HISS run on m-HfO₂, Mo at an interstitial site, spin-polarized, total moment 1 μB at charge state +5 and 2 μB at charge state +4 (remark: the spin is unsure; an unsure charge correction; such values missed their lab check) finished: FWHM at 0 K of the luminescence from electron capture by a centre of charge +5 = 0.56 eV